Simulation summary

r²SCAN+rVV10 run on CdRb2GeTe4 [I-42m] finished: in-plane (ab) hole effective mass = 0.84 m₀, effective mass of holes in the c direction = 0.98 m₀
r²SCAN+rVV10 run on ordered Ba0.2Sr0.8Te [I4/mmm] finished: in-plane (ab) hole effective mass = 0.65 m₀, effective mass of holes in the c direction = 0.71 m₀
DFT (r2SCAN) run on Ag2V2O7 [C2/m] finished: hole mass along the b-axis = 1.8 m₀, hole effective mass at 21° from [101] = 5.0 m₀, hole effective mass at 5° from [10−1] = 12 m₀
r²SCAN+rVV10 run on Ag2NaFrPo2 [P-3m1] finished: in-plane (ab) hole effective mass = 0.32 m₀, effective mass of holes in the c direction = 2.0 m₀
r²SCAN+rVV10 run on TlAcI [R-3m] finished: in-plane (ab) hole effective mass = 0.62 m₀, effective mass of holes in the c direction = 2.4 m₀
DFT (r2SCAN) run on W2Pr2O9 [P21/c] finished: hole effective mass mh* at 17° from [001] = 2.4 m₀, hole effective mass at 17 degrees from the direction perpendicular to the bc plane = 12 m₀, hole mass along the b-axis = 23 m₀
DFT (r2SCAN) run on NaAlC2N4 [Pbcn] finished: hole mass along the b-axis = 1.6 m₀, effective mass of holes in the c direction = 3.7 m₀, m*h,a = 7.1 m₀
r²SCAN+U run on CrIn2SbO8 [Cmmm] finished: hole mass along the b-axis = 2.1 m₀, effective mass of holes in the c direction = 2.2 m₀, m*h,a = 2.3 m₀
DFT (r2SCAN) run on AlGd3O6 [Cmc21] finished: effective mass of holes in the c direction = 0.94 m₀, hole mass along the b-axis = 6.4 m₀, m*h,a = 8.1 m₀
r²SCAN+rVV10 run on C16H12MnN2O4 [P-1] finished: hole effective mass mh* at 5° from [001] = 31 m₀
DFT (r2SCAN) run on Be3SrO4 [P-62c] finished: in-plane (ab) hole effective mass = 3.2 m₀, effective mass of holes in the c direction = 1.1 m₀
DFT (r2SCAN) run on Cd2ZrSnO6 [R3] finished: in-plane (ab) hole effective mass = 2.5 m₀, effective mass of holes in the c direction = 3.3 m₀
r²SCAN+rVV10 run on C2H3InO5 [I-42d] finished: in-plane (ab) hole effective mass = 5.4 m₀, effective mass of holes in the c direction = 2.2 m₀
DFT (r2SCAN) run on TlCr2PaO8 [C2/m] finished: hole mass along the b-axis = 1.5 m₀, effective hole mass along a direction 3° from the a axis = 3.2 m₀, effective mass of holes at 3° to the ab-plane normal = 27 m₀
DFT (r2SCAN) run on Hf2ON2 [P1] finished: hole effective mass at 14° from [011] = 1.3 m₀, hole effective mass at 14 degrees from the direction perpendicular to the bc plane = 2.2 m₀, hole effective mass at 3° from [01−1] = 3.2 m₀
DFT (r2SCAN) run on CoBa2LiH6 [P-3m1] finished: in-plane (ab) hole effective mass = 0.47 m₀, effective mass of holes in the c direction = 0.31 m₀